Simulation summary

Task: estimate the RPA@r2SCAN result for strontium indium sulfide (SrIn₂S₄) (space group No. 97).
Answer: energy of formation -1.30 eV/atom

Task: estimate the MACE-MPA-0 (machine-learned potential) result for the Sr-In-Zn compound SrIn₆Zn₄ (space group No. 187).
Answer: energy of formation -0.09 eV/atom

Task: estimate the vdW-DF-cx result for barium iridium oxide (Ba₃IrO₆) (space group No. 12) (remark: doubtful: it includes the strain energy of another functional's geometry).
Answer: energy of formation -2.31 eV/atom

Task: estimate the hybrid DFT (HSE06) result for Al₂Si₂O₇ (space group No. 14) (remark: doubtful: it includes the strain energy of another functional's geometry).
Answer: energy of formation -3.03 eV/atom
In experiments on Al2Si2O7 (phase not stated), the formation enthalpy is -767.5 kcal/mol (298 K).

Task: estimate the SevenNet-l3i5 (machine-learned potential) result for lead zinc telluride (PbZn₅Te₆) (space group No. 156).
Answer: energy of formation -0.44 eV/atom

Task: estimate the DFT (r2SCAN) result for zinc titanium telluride (ZnTi₂Te₄) (space group No. 12).
Answer: energy of formation -0.65 eV/atom

Q: What does DFT-PBEsol give for Ta2Ru4CuNi (space group P4/mmm)?
A: The energy of formation is -0.19 eV/atom.

Q: What does DFT (r2SCAN) give for Sc2SbS (space group Pmmn)?
A: The energy of formation is -1.56 eV/atom.